WZrN2 in P6_3/mmc, at the lattice parameters of WMoN2
functional: PBE
DOS within ~0.2 eV of EF: 0.450 states/eV per atom

ordered GaSe0.5S0.5 in P6_3mc
functional: r2SCAN
conduction-band effective mass: 0.44 m_e

fcc Ru
functional: r2SCAN
DOS within ~0.2 eV of EF: 1.038 states/eV per atom
Fermi velocity averaged over the Fermi surface: 7.068 10⁵ m/s

ordered Ti0.5Zr0.5O2 in R-3m
functional: r2SCAN
density: 5.544 g/cc
mean nearest-neighbor separation: 2.080 Å
lattice parameter a: 3.532 Å
c lattice constant: 33.78 Å
Ti-site bond length averaged over the 8 nearest neighbours: 2.102 Å
observed: Ti0.5Zr0.5O2 (orthorhombic, Pbcn): density = 5.15 g/cm³ (theoretical density from unit cell)

TiPBr, freestanding sheet
functional: optB88-vdW
calculated bandgap energy: 0.00 eV

Sr2TiPbO6 in Fm-3m
functional: PBEsol
calculated direct band gap: 2.002 eV

Ru4Rh2CoIrAl8 in Cmmm
functional: vdW-DF-C09
ΔHf: -0.78 eV/atom

MgSnSi2O7 in C2
functional: PBE
static k value: 9.9

Ti4Pt3NiGe4 in R3m, (0001)-plane biaxial strain: -1.5%
functional: PBEsol
mean atomic volume: 16.3 Å3/atom

ScSbSTe2 in Pm
functional: r2SCAN
calculated bandgap energy: 0.96 eV

ordered MnS0.5Se0.5 in C2/m, ε_[001] = -0.8%, uniaxial
functional: PBEsol
total magnetic moment per atom: 0.00 μ_B/atom

Pd4GeSi in P-6m2
functional: PBEsol
ΔHf: -0.50 eV/atom